Calculations on the (10-10) surface plane of sodium thallium chromium chloride NaTl₂CrCl₆ (space group #164) (thickness t = 11.9 Å) with r²SCAN+rVV10 (remark: doubtful: it includes the strain energy of another functional's geometry) yield a surface energy γ of 0.16 J m⁻².

With r²SCAN+rVV10, we obtain for the (11-20) surface plane of cobalt rhodium fluoride CoRhF₆ (space group #148) (thickness t = 12.4 Å) (remark: doubtful: the reference from which the result counts may be unsound) a surface energy γ of 0.96 J m⁻².

With optPBE-vdW, we obtain for the (110) surface plane of Y₂Cu₂Ga intermetallic (space group #65) (thickness t = 7.7 Å) (remark: doubtful: it includes the strain energy of another functional's geometry) a surface energy γ of 1.35 J m⁻².

With MACE-MPA-0 (machine-learned potential), we obtain for the (100) surface plane of Nb₇Mo intermetallic (space group #139) (thickness t = 4.6 Å) a surface energy γ of 2.06 J m⁻².

Calculations on the (010) surface plane of lanthanum aluminum silicide La₂AlSi (space group #38) (thickness t = 9.0 Å) with DFT-r2SCAN yield a surface energy γ of 1.16 J m⁻².

Calculations on the (110) surface plane of Ba₅AuAg₄ intermetallic (space group #123) (thickness t = 5.6 Å) with DFT-r2SCAN yield a surface energy γ of 0.42 J m⁻².

Calculations on the (100) surface plane of mercury zinc selenide Hg₂Zn₃Se₅ (space group #44) (thickness t = 8.2 Å) with DFT-r2SCAN yield a surface energy γ of 0.30 J m⁻².

Calculations on the (110) surface plane of Sc₃Pd₂ intermetallic (space group #123) (thickness t = 9.2 Å) with vdW-DF3-opt2 (remark: doubtful: it includes the strain energy of another functional's geometry) yield a surface energy γ of 1.30 J m⁻².